calomel (HgCl) / HSE06 hybrid DFT / calculated E_gap: 3.40 eV [expt.: band gap = 3.5 eV]
K2NiCoCl6 (P-3m1) / r2SCAN+U+rVV10 / calculated E_gap: 2.95 eV
BaGeO3 (Cmc21, No. 36) / HSE06 hybrid DFT / calculated E_gap: 5.00 eV
RbBi2IF6 (Cmmm) / HSE06 hybrid DFT / calculated E_gap: 4.57 eV